Calculations on the reaction [C5H7O2]* + Mo(C6H6)2 → [C5H7O2]Mo(C6H6)* + C6H6 at a full inhibitor layer of acetylacetone (enol) (bound by Hacac + NH2* → C5H7O2* + NH3; 3.4 per nm²) on amorphous Si₃N₄ with 4.3×10¹⁴ cm⁻² NH₂ and 4.3×10¹⁴ cm⁻² NH (lateral cell area 1.16 nm², under 10 Pa of gas) with transition-state theory on optB88-vdW//r2SCAN+rVV10 (remark: not checked against measurements; a structure isn't fully relaxed; from a constrained structure, not a true saddle; its edge-sharing tetrahedra may be unusually reactive; one patch of a glass that a learned potential made; the slab has a lower form; the top may be a constrained point on the way into the layer; with estimated vibrations) yield a log10(r_net / s⁻¹) per site at 150 °C, competing reactions neglected of -10.4, a log10(r_net / s⁻¹) per site at 250 °C, competing reactions neglected of -8.5 and a log10(r_net / s⁻¹) per site at 350 °C, competing reactions neglected of -7.2.
With transition-state theory with Eckart tunneling on r2SCAN-D4//ωB97X-D3(BJ), we obtain for the gas-phase ligand exchange MoO2Br2 + Al(CH3)3 → MoO2(CH3)Br + Al(CH3)2Br (remark: not checked against measurements; overstated, as the saddle lies below the reactants) a log10 k at 100 °C (high-pressure limit, k in cm³ molecule⁻¹ s⁻¹) of -10.0, a log10 k at 200 °C (high-pressure limit, k in cm³ molecule⁻¹ s⁻¹) of -11.0, a log10 k at 300 °C (high-pressure limit, k in cm³ molecule⁻¹ s⁻¹) of -11.7 and a log10 k at 400 °C (high-pressure limit, k in cm³ molecule⁻¹ s⁻¹) of -12.2.